DFT results

LAK on r2SCAN geometries gives an O atom (neighbours Ga at 1.82 Å (which has 4 O), Ga at 1.88 Å (4 O), In at 2.28 Å (6 O); 2.59 Å from the defect) at an O vacancy (charge 0; the missing O was bonded to 2 In and 1 Ga; nearest metals In at 1.7 Å, In at 2.1 Å, Ga at 2.4 Å, Ga at 3.1 Å and Ga at 3.4 Å) in InGaZnO4 (amorphous, quench rate = 270 K/ps) (remark: such values missed their lab check; a learned potential made the glass; the structure isn't a minimum in HSE06) a ¹⁷O quadrupolar coupling constant C_Q of 5.55 MHz and a quadrupolar asymmetry of 0.53. HSE06 on r2SCAN geometries gives an O atom (neighbours Ga at 1.86 Å (which has 5 O), Ga at 1.90 Å (4 O), In at 2.05 Å (5 O); 2.48 Å from the defect) at an O vacancy holding one H (charge +1; as H on metal; the missing O was bonded to 3 In and 1 Ga; nearest metals Ga at 1.7 Å, In at 2.3 Å, In at 2.6 Å, In at 2.7 Å and In at 3.3 Å) in amorphous In-Ga-Zn oxide (In:Ga:Zn = 3:1:1) (remark: such values missed their lab check; a learned potential made the glass) a ¹⁷O quadrupolar coupling constant C_Q of 5.52 MHz and a quadrupolar asymmetry of 0.18. r2SCAN gives an O atom (bonded to 1 In and 3 Zn; 2.81 Å from the defect) at an O vacancy (charge +2; the missing O was bonded to 4 Zn; nearest metals Zn at 2.4 Å, Zn at 2.5 Å, Zn at 2.5 Å, Zn at 2.6 Å and Zn at 2.8 Å) in In-Zn-O in the amorphous phase (In:Zn at. ratio 1:3) (remark: such values missed their lab check; a learned potential made the glass; the sign means little, as η is near 1) a ¹⁷O quadrupolar coupling constant C_Q of 1.56 MHz and a quadrupolar asymmetry of 0.96. HSE06 on r2SCAN geometries predicts that an O atom (bonded to 3 In and 1 Ga at 2.18 to 2.21 Å) in In-Ga-Zn oxide (amorphous, 4:1:1 metal atomic ratio) (defect-free, quenched sample 1) (remark: such values missed their lab check; a learned potential made the glass) has a ¹⁷O quadrupolar coupling constant C_Q of 3.24 MHz. HSE06 on r2SCAN geometries gives an O atom (bonded to 2 In and 1 Zn; 3.58 Å from the defect) at interstitial H (charge -1; as a hydroxyl; nearest metals Ga at 2.3 Å, Ga at 2.8 Å, In at 2.9 Å, Zn at 2.9 Å and In at 3.3 Å) in In-Ga-Zn oxide (amorphous, 2:2:1 metal atomic ratio) (remark: such values missed their lab check; a learned potential made the glass; metals trap two of the electrons, and in HSE06 such forms are almost never as stable as charge +1; includes a lasting rearrangement of the glass) a ¹⁷O quadrupolar coupling constant C_Q of 6.07 MHz. HSE06 on r2SCAN geometries predicts that an O atom (bonded to 2 In, 1 Ga and 1 Zn; to 2 In and 1 Ga without the defect; 3.19 Å from the defect) at interstitial H (charge -1; as a hydroxyl; nearest metals In at 2.4 Å, In at 2.6 Å, Zn at 2.6 Å, In at 2.6 Å and In at 3.3 Å) in In-Ga-Zn oxide (amorphous, 2:1:1 metal atomic ratio) (remark: such values missed their lab check; a learned potential made the glass; it may ionize in a larger cell; metals trap two of the electrons, and in HSE06 such forms are almost never as stable as charge +1) has a ¹⁷O quadrupolar coupling constant C_Q of 3.65 MHz. r2SCAN predicts that an O atom (bonded to 1 In, 1 Ga and 2 Zn at 1.94 to 2.18 Å) in In-Ga-Zn oxide (amorphous, 1:1:2 metal atomic ratio) (defect-free, quenched sample 3) (remark: such values missed their lab check; a learned potential made the glass) has a ¹⁷O quadrupolar coupling constant C_Q of 0.95 MHz and a quadrupolar asymmetry of 0.62. LAK on r2SCAN geometries gives an O atom (bonded to 3 Ga; 3.72 Å from the defect) at interstitial H (charge +1; as a hydroxyl; nearest metals Ga at 2.4 Å, Ga at 2.5 Å, In at 2.5 Å, Ga at 2.8 Å and Ga at 2.9 Å) in amorphous In-Ga oxide (In:Ga = 1:5) (remark: such values missed their lab check; a learned potential made the glass) a ¹⁷O quadrupolar coupling constant C_Q of 6.77 MHz. LAK on r2SCAN geometries gives an O atom (bonded to 2 In and 1 Zn; 2.98 Å from the defect) at interstitial H (charge +1; as a hydroxyl; nearest metals Zn at 2.4 Å, In at 2.5 Å, Zn at 2.6 Å, In at 2.7 Å and Ga at 3.0 Å) in In-Ga-Zn oxide (amorphous, 4:2:3 metal atomic ratio) (remark: such values missed their lab check; a learned potential made the glass) a ¹⁷O quadrupolar coupling constant C_Q of 3.77 MHz. r2SCAN with semicore states predicts that an O atom (bonded to 1 Ga and 2 Zn at 1.79 to 1.95 Å) in In-Ga-Zn oxide (amorphous, 1:1:4 metal atomic ratio) (defect-free, quenched sample 4) (remark: such values missed their lab check; a learned potential made the glass; the sign means little, as η is near 1) has a ¹⁷O quadrupolar coupling constant C_Q of 3.78 MHz. r2SCAN gives an O atom (bonded to 4 In; 2.86 Å from the defect) at interstitial H (charge -1; as a hydroxyl; nearest metals In at 2.4 Å, In at 2.5 Å, In at 2.6 Å, In at 2.9 Å and In at 3.1 Å) in amorphous In-Ga-Zn oxide (In:Ga:Zn = 10:1:1) (remark: such values missed their lab check; a learned potential made the glass; it may ionize in a larger cell; metals trap two of the electrons, and in HSE06 such forms are almost never as stable as charge +1) a ¹⁷O quadrupolar coupling constant C_Q of 2.04 MHz and a quadrupolar asymmetry of 0.21. HSE06 on r2SCAN geometries gives an O atom (bonded to 2 In and 1 Ga; 2.67 Å from the defect) at interstitial H (charge -1; as a hydroxyl; nearest metals In at 2.4 Å, Ga at 2.5 Å, In at 2.5 Å, In at 2.7 Å and Ga at 3.0 Å) in In-Ga-O in the amorphous phase (In:Ga at. ratio 1:1) (remark: such values missed their lab check; a learned potential made the glass; metals trap two of the electrons, and in HSE06 such forms are almost never as stable as charge +1; includes a lasting rearrangement of the glass) a ¹⁷O quadrupolar coupling constant C_Q of 4.66 MHz. r2SCAN gives an O atom (bonded to 2 In and 2 Zn at 1.94 to 2.32 Å) in In-Ga-Zn oxide (amorphous, 3:1:2 metal atomic ratio) (defect-free, quenched sample 7) (remark: such values missed their lab check; a learned potential made the glass) a ¹⁷O quadrupolar coupling constant C_Q of 2.72 MHz and a quadrupolar asymmetry of 0.69. HSE06 on r2SCAN geometries gives an O atom (bonded to 2 In and 2 Zn; 3.11 Å from the defect) at an O vacancy (charge +2; the missing O was bonded to 4 Zn; nearest metals Zn at 1.9 Å, Zn at 2.3 Å, Zn at 2.3 Å, Zn at 2.6 Å and Zn at 3.1 Å) in In-Zn-O in the amorphous phase (In:Zn at. ratio 1:5) (remark: such values missed their lab check; a learned potential made the glass; the sign means little, as η is near 1) a ¹⁷O quadrupolar coupling constant C_Q of -2.98 MHz. HSE06 on r2SCAN geometries gives an O atom (bonded to 4 In; 3.29 Å from the defect) at an O vacancy holding one H (charge +1; as H on metal; the missing O was bonded to 3 In; nearest metals In at 2.1 Å, In at 2.3 Å, In at 3.1 Å, In at 3.7 Å and In at 3.9 Å) in amorphous In2O3 (remark: such values missed their lab check; a learned potential made the glass; includes a lasting rearrangement of the glass) a ¹⁷O quadrupolar coupling constant C_Q of -2.61 MHz. r2SCAN with semicore states predicts that an O atom (bonded to 1 In and 3 Zn at 1.98 to 2.16 Å) in In-Zn-O in the amorphous phase (In:Zn at. ratio 1:1) (defect-free, quenched sample 3) (remark: such values missed their lab check; a learned potential made the glass; the sign means little, as η is near 1) has a ¹⁷O quadrupolar coupling constant C_Q of -2.15 MHz.